First-principles data

Formula & Space group & Case & Method & Result \\
\hline
WCu3 & Immm & - & TM & volume 12.5 Å³/atom \\
orthorhombic HfMo$_5$ & Cmmm & - & LDA & density of states within about 0.2 eV of the Fermi level 0.480 states/eV per atom \\
Sc4SbTe2Se & I4/mmm & - & MACE-MPA-0 (machine-learned potential) & lowest optical phonon at the zone centre (negative if imaginary) 21.81 cm⁻¹ \\
PdPt2NiGe2 & P3m1 & at 1.5 GPa & r²SCAN & change in volume -0.913 % \\